DFT results

According to r²SCAN+rVV10, Al_Ge in lithium metagermanate (Cmc2₁) (on 1 of 6 sublattice sites) has a net μ_spin per cell of 1 Bohr magnetons and a largest single-site spin moment (m_max) of 0.367 Bohr magnetons.
According to PBE, O_N (next to 3 Si) in ordered Ge₁.₅Si₁.₅N₄ (P-6) (on 1 of 16 sublattice sites) (remark: doubtful) has a net μ_spin per cell of 0.499 Bohr magnetons and a largest single-site spin moment (m_max) of 0.013 Bohr magnetons.
At the PBEsol level, Co_Cr in a sheet of Cr₂F₃Cl₃ (12.5% Co-doped) shows a net μ_spin per cell of 21 Bohr magnetons and a largest single-site spin moment (m_max) of 2.700 Bohr magnetons.
At the PBEsol level, a neutral Cu interstitial in diamond cubic Si (Fd-3m) (32-atom cell) (remark: doubtful) shows a net μ_spin per cell of 0.173 Bohr magnetons and a largest single-site spin moment (m_max) of 0.012 Bohr magnetons.
At the PBE+D3(BJ) level, Bi_Te in ordered GaTe₀.₂₅Se₀.₂₅S₀.₅ (P3m1) (on 1 of 4 sublattice sites) (remark: doubtful: the moment doesn't fit the electron count, so bands are partly filled on this k-mesh) shows a net μ_spin per cell of 0.556 Bohr magnetons and a largest single-site spin moment (m_max) of 0.102 Bohr magnetons.
At the WC level, Be_Al (site 4 of 5) in ordered Ga₀.₃₇₅Al₀.₆₂₅As₀.₅Sb₀.₅ (P3m1) (20% Be-doped) (remark: doubtful: a missing or small moment may come from starting with too little spin, or none) shows a net μ_spin per cell of 0.000 Bohr magnetons and a largest single-site spin moment (m_max) of 0.000 Bohr magnetons.
At the PW91 level, V_Ge× (site 2 of 15) in ordered Ge₀.₉₃₇₅Si₀.₀₆₂₅ (P3m1) (48-atom supercell) (remark: doubtful) shows a net μ_spin per cell of 0.478 Bohr magnetons and a largest single-site spin moment (m_max) of 0.082 Bohr magnetons.
At the SCC-DFTB+LJ (tight binding) level, Cᵢ× in graphite (carbon) (P6₃/mmc) (48-atom supercell) shows a net μ_spin per cell of 0.000 Bohr magnetons and a largest single-site spin moment (m_max) of 0.000 Bohr magnetons.
According to PBE0, Si_Al (site 2 of 4) in ordered AlSe₀.₇₅S₀.₂₅ (P3m1) (on 1 of 16 sublattice sites) (remark: doubtful) has a net μ_spin per cell of 0.500 Bohr magnetons and a largest single-site spin moment (m_max) of 0.014 Bohr magnetons.
At the r²SCAN+D3(BJ) level, a neutral In vacancy (site 4 of 8) in In8TeSSe6 (P3m1) (48-atom cell) (remark: doubtful) shows a net μ_spin per cell of 0.375 Bohr magnetons and a largest single-site spin moment (m_max) of 0.042 Bohr magnetons.
According to PBEsol, Pb substituting for Al in YGaAl2N4 (P-42m) (1 in 8) has a net μ_spin per cell of 0.924 Bohr magnetons and a largest single-site spin moment (m_max) of 0.125 Bohr magnetons.
According to HSE06, Ba_La in ordered LaGa₀.₅Al₀.₅O₃ (R-3) (on 1 of 6 sublattice sites) (remark: doubtful) has a net μ_spin per cell of 1 Bohr magnetons and a largest single-site spin moment (m_max) of 0.196 Bohr magnetons.